{"formula": "Sc3Ga", "sg": "Pm-3m", "case": "(311) surface, 7.8 Å film", "xc": "r2SCAN meta-GGA", "surface energy [J/m2]": 1.37}
{"formula": "SnAu(110) slab", "sg": "Pm3̄m, #221", "case": "film thickness 9.9 Å", "xc": "DFT-LDA", "remark": "doubtful: it includes the strain energy of another functional's geometry", "surface energy [J/m2]": 0.59}
{"formula": "Ta₂Si(100) slab", "sg": "Pnma, #62", "case": "film thickness 10.1 Å", "xc": "DFT-LDA", "remark": "doubtful: it includes the strain energy of another functional's geometry", "surface energy [J/m2]": 3.48}
{"formula": "CoNi", "sg": "P-3m1", "case": "(10-11) surface, 6.2 Å film", "xc": "EAM (force field)", "surface energy [J/m2]": 3.61}
{"formula": "InMnGaF6", "sg": "P312", "case": "(11-20) surface, 8.1 Å film", "xc": "HSE06 hybrid DFT", "surface energy [J/m2]": 0.32}
{"formula": "Cs₂Y₂S₃Te(112̄0) slab", "sg": "P3m1, #156", "case": "film thickness 8.3 Å", "xc": "PET-OMAD-S (machine-learned potential)", "surface energy [J/m2]": 0.45}
{"formula": "Ca₂RuZn₆(0001) slab", "sg": "P3̄m1, #164", "case": "film thickness 17.4 Å", "xc": "r2SCAN meta-GGA", "surface energy [J/m2]": 0.86}
{"formula": "Cs₂ThI₆(0001) slab", "sg": "P3̄m1, #164", "case": "film thickness 20.5 Å", "xc": "r2SCAN meta-GGA", "surface energy [J/m2]": 0.04}
{"formula": "Se(111) slab", "sg": "Pm3̄m, #221", "case": "film thickness 6.4 Å", "measured": "Se (P3121): mean surface energy 0.291 J/m² (sessile drop)", "xc": "r²SCAN+D3(BJ)-ATM", "surface energy [J/m2]": 0.83}
{"formula": "ReB2-type RuB₂(101̄0) slab", "case": "film thickness 10.0 Å", "xc": "DFT-LDA", "remark": "doubtful: it includes the strain energy of another functional's geometry", "surface energy [J/m2]": 2.76}
{"formula": "Ta₄W₅(101) slab", "sg": "I4/mmm, #139", "case": "film thickness 12.1 Å", "xc": "BEEF-vdW", "remark": "doubtful: it includes the strain energy of another functional's geometry", "surface energy [J/m2]": 3.48}
{"formula": "AgCu₃Ni₂Sn₂(112̄0) slab", "sg": "R3̄m, #166", "case": "film thickness 4.3 Å", "xc": "r2SCAN meta-GGA", "surface energy [J/m2]": 1.05}
{"formula": "LaInAl(112̄0) slab", "sg": "P6̄m2, #187", "case": "film thickness 11.9 Å", "xc": "GGA-PBEsol", "surface energy [J/m2]": 1.12}
{"formula": "Ni₂AuCu(110) slab", "sg": "P4mm, #99", "case": "film thickness 5.7 Å", "xc": "WC", "remark": "doubtful: it includes the strain energy of another functional's geometry", "surface energy [J/m2]": 2.17}
{"formula": "Rh2Au3Zn4", "sg": "P-3m1", "case": "(11-20) surface, 8.6 Å film", "xc": "vdW-DF3-opt1", "remark": "doubtful: it includes the strain energy of another functional's geometry", "surface energy [J/m2]": 1.49}
{"formula": "InAu3Sn", "sg": "Pmmn", "case": "(100) surface, 7.4 Å film", "xc": "SevenNet-l3i5 (machine-learned potential)", "surface energy [J/m2]": 0.46}
{"formula": "Cu₂CoBr₄(101) slab", "sg": "I4̄2m, #121", "case": "film thickness 9.9 Å", "xc": "HISS", "remark": "doubtful: it includes the strain energy of another functional's geometry", "surface energy [J/m2]": 0.09}
{"formula": "Hf₂RuGe₂(100) slab", "sg": "P4/mbm, #127", "case": "film thickness 6.4 Å", "xc": "MS-PBEl", "remark": "doubtful: it includes the strain energy of another functional's geometry", "surface energy [J/m2]": 2.03}
{"formula": "BeGeSb₂(110) slab", "sg": "I4̄2d, #122", "case": "film thickness 4.1 Å", "xc": "HISS", "remark": "doubtful: it includes the strain energy of another functional's geometry", "surface energy [J/m2]": 0.67}
{"formula": "orthorhombic PtSi(110) slab", "sg": "Pnma, #62", "case": "film thickness 6.1 Å", "xc": "HSE06 hybrid DFT", "remark": "doubtful: it includes the strain energy of another functional's geometry", "surface energy [J/m2]": 1.62}
{"formula": "MoBiO4", "sg": "Pnc2", "case": "(010) surface, 5.4 Å film", "xc": "GGA-PBEsol", "remark": "doubtful", "surface energy [J/m2]": 0.39}
{"formula": "La₂SnO₅(100) slab", "sg": "Pbam, #55", "case": "film thickness 9.8 Å", "xc": "PBEsol+D3", "surface energy [J/m2]": 1.22}
{"formula": "BiSO₃F(001) slab", "sg": "P2₁/m, #11", "case": "film thickness 12.9 Å", "xc": "GGA-PBEsol", "surface energy [J/m2]": 0.34}
{"formula": "UAg₂Tl₂Se₄(010) slab", "sg": "C2/m, #12", "case": "film thickness 8.3 Å", "xc": "DFT-LDA", "remark": "doubtful: it includes the strain energy of another functional's geometry", "surface energy [J/m2]": 0.63}
{"formula": "Ca₈Rh(111) slab", "sg": "Fm3̄m, #225", "case": "film thickness 19.1 Å", "xc": "GGA-PBEsol", "surface energy [J/m2]": 0.44}
{"formula": "PtNi₅Al₆(010) slab", "sg": "Cmmm, #65", "case": "film thickness 12.3 Å", "xc": "r²SCAN+rVV10", "surface energy [J/m2]": 1.98}
{"formula": "Al₅P₂AsSb₂(112̄0) slab", "sg": "R3m, #160", "case": "film thickness 4.1 Å", "xc": "GAM", "remark": "doubtful: it includes the strain energy of another functional's geometry", "surface energy [J/m2]": 0.37}
{"formula": "Ag₆Cu(112̄0) slab", "sg": "R3̄, #148", "case": "film thickness 11.2 Å", "xc": "r2SCAN meta-GGA", "surface energy [J/m2]": 1.13}
{"formula": "RhCu₂Al₃(112̄0) slab", "sg": "P3̄m1, #164", "case": "film thickness 8.4 Å", "xc": "HISS", "remark": "doubtful: it includes the strain energy of another functional's geometry", "surface energy [J/m2]": 1.48}
{"formula": "Ti₅PdSb₂(101) slab", "sg": "I4/mcm, #140", "case": "film thickness 11.5 Å", "xc": "HSE06 hybrid DFT", "remark": "doubtful: it includes the strain energy of another functional's geometry", "surface energy [J/m2]": 1.57}
{"formula": "SnSi₈C(010) slab", "sg": "Cm, #8", "case": "film thickness 7.4 Å", "xc": "r2SCAN meta-GGA", "surface energy [J/m2]": 1.26}
{"formula": "MgCd2STe2", "sg": "Imm2", "case": "(010) surface, 6.6 Å film", "xc": "PET-OMat-S+D3(BJ) (machine-learned potential)", "surface energy [J/m2]": 0.42}